- hydrogenated amorphous silicon nitride (SiN:H) with 20% H (modelled as Si44N62H26), reaction Si-H + H2S → Si-SH + H2 of one molecule with one Si-H bond, at one 1.48 Å bond picked for a low transition state, with the attacked Si bonded to 1 H and 3 N, and the leaving H to 1 Si, before the molecule comes: r2SCAN+rVV10 (remark: the glass is a bond-switching model) Bader charge on the attacked Si atom 3.00 e, Bader charge on the leaving H atom -0.68 e
- densified form of amorphous SiO2, reaction Si-O + H2O → Si-OH + H-O of one molecule with one Si-O bond, at one 1.64 Å bond picked for a low product, with the attacked Si bonded to 4 O, and the leaving O to 2 Si at an angle of 123° to the bond, at the transition state: r2SCAN+rVV10 (remark: the glass is a bond-switching model) Bader charge on the attacked Si atom 3.25 e, Bader charge on the leaving O atom -1.54 e, net Bader charge on the reacting molecule's O -1.41 e, net atomic charge of the transferred H from Bader analysis 0.67 e
- Si28B6P4O75 glass (a borophosphosilicate with Si, B and P in the atomic proportions 14:3:2), reaction Si-O + NH3 → Si-NH2 + H-O of one molecule with one Si-O bond, product of attack on a representative 1.61 Å Si–O bond, attacked Si initially coordinated by 4 O, leaving O by 2 Si at 139° to that bond: r2SCAN+rVV10 (remark: the glass is a bond-switching model; other bonds change too) Bader charge on the attacked Si atom 3.23 e, Bader charge on the leaving O atom -1.45 e, net Bader charge on the reacting molecule's N -1.63 e, net atomic charge of the transferred H from Bader analysis 0.66 e
- a-SiCN:H (39 at.% H, Si36N22C28H54), reaction Si-N + HF → Si-F + H-N of one molecule with one Si-N bond, at one 1.79 Å bond picked for a low product, with the attacked Si bonded to 4 N, and the leaving N to 3 Si at angles of 112° and 127° to the bond, before the molecule comes: r2SCAN+rVV10 (remark: the glass is a bond-switching model) Bader charge on the attacked Si atom 3.08 e, Bader charge on the leaving N atom -2.32 e
- hydrogenated amorphous silicon carbide (SiC:H) with 42% H (modelled as Si40C44H60), reaction Si-H + H2O → Si-OH + H2 of one molecule with one Si-H bond, at one 1.49 Å bond picked for a low transition state, with the attacked Si bonded to H at 1.49, C at 1.85, C at 1.93 and C at 1.97 Å, and the leaving H to 1 Si, at the transition state: r2SCAN+rVV10 (remark: the glass is a bond-switching model) Bader charge on the attacked Si atom 2.74 e, Bader charge on the leaving H atom -0.52 e, net Bader charge on the reacting molecule's O -1.30 e, net atomic charge of the transferred H from Bader analysis 0.44 e
- amorphous organosilicate dielectric (SiCOH) averaging 0.67 methyl groups per silicon atom (simulated as Si27C18O45H54), reaction Si-CH3 + NH3 → Si-NH2 + CH4 of one molecule with one Si-CH3 bond, before reaction, with the molecule adjacent to one 1.83 Å bond selected for low transition-state energy, the Si under attack bound to 3 O and 1 C, the leaving C to 3 H and 1 Si at 110°, 110° and 113° from the bond: r2SCAN+rVV10 (remark: the glass is a bond-switching model) Bader charge on the attacked Si atom 3.15 e, Bader charge on the leaving C atom -0.63 e, net Bader charge on the reacting molecule's N -1.28 e, net atomic charge of the transferred H from Bader analysis 0.42 e
- amorphous SiOC (9 at.% C, no H, modeled as Si42C10O64), reaction Si-C + H2O → Si-OH + H-C of one molecule with one Si-C bond, at one 1.89 Å bond picked as typical, with the attacked Si bonded to 2 O and 2 C, and the leaving C to 4 Si at angles of 84°, 103° and 112° to the bond, with the molecule beside it, before it reacts: r2SCAN+rVV10 (remark: the glass is a bond-switching model) Bader charge on the attacked Si atom 3.01 e, Bader charge on the leaving C atom -2.69 e, net Bader charge on the reacting molecule's O -1.30 e, net atomic charge of the transferred H from Bader analysis 0.64 e
- OSG (SiCOH) with one methyl group per Si atom (modeled as Si22C22O33H66), reaction Si-O + H2 → Si-H + H-O of one molecule with one Si-O bond, at the saddle point, single site chosen for low TS energy (bond length 1.63 Å, attacked Si bound to 3 O and 1 C, leaving O bound to 2 Si at 132° to the reacting bond): r2SCAN+rVV10 (remark: the glass is a bond-switching model) Bader charge on the attacked Si atom 3.08 e, Bader charge on the leaving O atom -1.55 e, Bader charge of the molecule's attacking hydrogen -0.62 e, net atomic charge of the transferred H from Bader analysis 0.59 e
- organosilicate glass (SiCOH) with 25% of its bridges as Si-CH2-Si (Si32C16O48H32 model), reaction Si-C + HF → Si-F + H-C of one molecule with one Si-C bond, at one 1.87 Å bond picked for a low product, with the attacked Si bonded to 2 O and 2 C, and the leaving C to 2 H and 2 Si at angles of 107°, 111° and 116° to the bond, before the molecule comes: r2SCAN+rVV10 (remark: the glass is a bond-switching model) Bader charge on the attacked Si atom 3.03 e, Bader charge on the leaving C atom -1.46 e
- a-SiO2 (1 OH per 6 Si, Si36O75H6 supercell), reaction Si-O + H2 → Si-H + H-O of one molecule with one Si-O bond, transition state for attack on a representative 1.61 Å Si–O bond, attacked Si coordinated by 4 O, leaving O by 2 Si at 134° to that bond: r2SCAN+rVV10 (remark: the glass is a bond-switching model) Bader charge on the attacked Si atom 3.21 e, Bader charge on the leaving O atom -1.54 e, Bader charge of the molecule's attacking hydrogen -0.60 e, net atomic charge of the transferred H from Bader analysis 0.56 e
- OSG network (SiCOH) of composition Si30C10O55H30 with a third as many CH3 groups as silicon atoms, reaction Si-O + H2O → Si-OH + H-O of one molecule with one Si-O bond, single representative site in the absence of the molecule, bond length 1.62 Å, bond angle 132° at O, nearest neighbors 4 O for the attacked Si and 2 Si for the leaving O: r2SCAN+rVV10 (remark: the glass is a bond-switching model) Bader charge on the attacked Si atom 3.27 e, Bader charge on the leaving O atom -1.63 e
- a-SiOₓ (x = 1.75, Si40O70 model), reaction Si-Si + HF → Si-F + H-Si of one molecule with one Si-Si bond, at one 2.32 Å bond picked as typical, with the attacked Si bonded to 3 O and 1 Si, and the leaving Si to 3 O and 1 Si at angles of 104°, 114° and 115° to the bond, at the transition state: r2SCAN+rVV10 (remark: the glass is a bond-switching model; other bonds change too) Bader charge on the attacked Si atom 3.09 e, Bader charge on the leaving Si atom 2.80 e, net Bader charge on the reacting molecule's F -0.74 e, net atomic charge of the transferred H from Bader analysis -0.32 e